Calculated properties

Within HSE06-D3(BJ)//r2SCAN+rVV10 with a CCSD(T) cluster correction, the etch step (*O)2SiF2 + CF2(g) → (*O)SiF2-CF2-*O (CF2 inserting into the Si-O back bond; once the site has reacted with 1 HF) on SiO₂ (amorphous, OH surface density 4.1/nm²) (cleaving the 1.61 Å bond of one Si at the site, initially bound to F (1.57, 1.58 Å) and O (1.59, 1.61 Å), 1.45 nm² slab cell) (remark: not checked against measurements; one patch of a glass that a learned potential made; one site of one small amorphous model; the surface is metastable, as it has a lower form) is found to have an energy of adsorption before reaction (negative = favourable) of -0.34 eV and a product energy relative to the separated reactants of -0.63 eV.
Within LAK on r2SCAN geometries, an O atom (bonded to 2 In, 1 Ga and 1 Zn; to 2 In and 1 Ga without the defect; 3.23 Å from the defect) at interstitial H (charge -1; as a hydroxyl; nearest metals Ga at 2.4 Å, In at 2.6 Å, Zn at 2.7 Å, In at 2.7 Å and In at 2.9 Å) in a-InGaZnO (In:Ga:Zn = 3:1:2) (remark: such values missed their lab check; a learned potential made the glass; metals trap two of the electrons, and in HSE06 such forms are almost never as stable as charge +1; includes a lasting rearrangement of the glass) is found to have a ¹⁷O quadrupolar coupling constant C_Q of 3.39 MHz.
Within ωB97M-V without VV10//ωB97X-D3(BJ), gaseous Zr(O)H (name: hydridooxozirconium) (remark: not checked against measurements) is found to have a mean static electronic polarisability of 14.7 Å^3.
An N atom (bonded to 2 C and Si, and to Si of the surface; one of 2 alike) of intact adsorbed SiH(NMe2)3 on pristine p(2×2)-reconstructed Si(100) with buckled dimers (adsorbate coverage of 0.85 per nm²) was studied in r2SCAN+rVV10 (remark: at best metastable, as a reacted form is lower), where its shortest N–C bond length equals 1.49 Å, its length of the longest nitrogen–carbon bond equals 1.50 Å, its d_N-Si equals 1.83 Å, its N–Si bond length to the surface equals 2.00 Å and its vertical position with respect to the top non-H surface atom prior to adsorption equals 1.4 Å.
Within r²SCAN, Mo (bcc) sigma-5 (310)[001] symmetric tilt boundary containing S (one impurity atom per 0.78 nm²) (remark: this method missed its lab check) is found to have a segregation energy at the most stable site, relative to a substitutional site in bulk Mo (negative = favorable segregation) of -2.25 eV.
a β-Ga₂O₃(2̄01) slab in vacuum (4 cation layers, bulk space group C2/m) (bare slab, Miller indices for a 12.2 × 3.0 × 5.8 Å cell) was studied in r2SCAN+rVV10 (remark: this method missed its lab check; the film left that phase as it relaxed, and what it became depends on the search), where its percentage change from bulk in the separation of cation layers 1 and 2 (labelled from the surface inwards, mean of upper and lower faces) equals -26.1 % and its percentage change from bulk in the separation of cation layers 2 and 3 (labelled from the surface inwards, mean of upper and lower faces) equals 12.9 %.
Co substituting for Si at the coincidence interface of Si-terminated CoSi2(111) with N-terminated wurtzite AlN(000-1) (one antisite atom per 1.10 nm², matched at 9:13 surface cells, rotated by 13.9°, AlN strained by 0.7% and 0.7%) was studied in r²SCAN (remark: this method missed its lab check; an idealized interface, with no sites tried inside the AlN; the conductor would break within itself first), where its Rice–Wang strengthening energy per antisite atom on the CoSi₂ fracture surface (positive if strengthening, negative if embrittling) equals -0.18 eV and its change in the work of separation per unit area, antisite atom on the CoSi₂ fracture surface equals -0.03 J/m^2.
Within rev-vdW-DF2, the elementary step Ta(HI)(NH)I(ad) → Ta(NH)I(ad) + HI(ad) on ε-TaN(101̄1) terminated by N atoms (remark: this method puts whole depositions too far uphill) is found to have a reaction energy with each species adsorbed separately of -0.27 eV.